Simulation summary

formula  symmetry  case  functional  result
Ti6PdAu  No. 200  In substituting for Pd, substituted fraction x = 1/4  GGA-PBEsol  density of states within about 0.4 eV of the Fermi level 1.147 states/eV per atom
In4NP2As  Pmm2  neutral H interstitial, 32-atom cell, from the pure elements  GGA-PBEsol  defect formation energy 0.3 eV
AuGaSe2(101) surface  No. 121  d_slab = 5.1 Å  r²SCAN  ionization energy 6.0 eV
La2Pt8Cu2Al3Ga  No. 6  -  r²SCAN  mean distance from Al to its 7 nearest neighbours 2.593 Å; mean distance from Ga to its 7 nearest neighbours 2.618 Å